## F8Hg2InRb in P-1
r2SCAN results
effective hole mass 21° away from the [1−10] direction: 1.1 mₑ
effective hole mass 9° away from the [01−1] direction: 4.3 mₑ
effective hole mass 12° away from the [110] direction: 7.5 mₑ

## C6H6CoN8O4 in C2/c
r2SCAN+rVV10 results
c-axis hole mass mh,c: 7.0 mₑ